Computed values

Compound, Space group, System, Theory, Remark, "Sc 2p XPS binding energy shift from the pristine host (initial-state approximation, one atom 3.2 Å away from the defect center) [eV]", "Initial-state Sc 2p BE shift vs. pristine bulk (one atom at 3.3 Å from the defect center, lower-valued of 2 distinct environments there) [eV]", "Scandium 2p initial-state chemical shift in binding energy, referenced to the perfect lattice and averaged over the 2 atoms in the higher-valued of 2 distinct sets lying 3.3 Å from the centre of the defect [eV]", "Initial-state Sc 2p core-level binding-energy shift relative to the perfect crystal, averaged over 2 atoms 3.4 Å from the defect center (3rd highest value among 3 site types at that distance) [eV]", "Scandium 2p initial-state chemical shift in binding energy, referenced to the perfect lattice, for the atom with the 2nd highest value among 3 distinct kinds lying 3.4 Å from the centre of the defect [eV]", "Scandium 2p initial-state chemical shift in binding energy, referenced to the perfect host and averaged over the 2 atoms in the highest-valued of 3 distinct sets located 3.4 Å from the centre of the defect [eV]"
cubic scandium sesquioxide, Ia-3, "Zr_Sc, defect charge -1, Sc site with CN = 6, host d(Sc–O) = 2.08–2.16 Å", r2SCAN, "such values missed their lab check, which had only other elements", -0.16, -0.30, -0.15, -0.78, -0.55, -0.07